With DD-PBE0 on HSE06 geometries, we obtain for the Hf<sub>Si</sub>-O<sub>i</sub> associate in α-quartz silica [P3<sub>2</sub>21] (charge -1, spin 1/2, about C1 symmetry, nucleus: O with 1 Si at 1.68 Å and 1 Hf at 2.05 Å, part of the defect, 2.05 Å from the atom with the most spin) a ¹⁷O isotropic hyperfine coupling constant of -31.5 MHz, a ¹⁷O anisotropic HFCC A<sub>aniso</sub> (A∥ = A<sub>iso</sub> + 2A_aniso) of -74.4 MHz, a C<sub>Q</sub>(¹⁷O) of -5.11 MHz and a Voronoi atomic spin population ρ of 0.426 electrons.

With DD-r2SCAN, we obtain for the Tc<sub>Si</sub> defect in zinc-blende Si<sub>0.5</sub>Ge<sub>0.5</sub> (ordered compound, not a random alloy, M<sub>tot</sub>(q = +1) = 2 μB, M<sub>tot</sub>(q = 0) = 1 μB) (remark: such values missed their lab check) an E<sub>em</sub> for electron capture at q = +1 (vertical, if radiative) of 0.96 eV, a vertical photoionization energy for electron emission from charge state 0 of 1.09 eV and a vertical optical ionization energy, hole to the valence band, initial charge state +1 of 0.14 eV.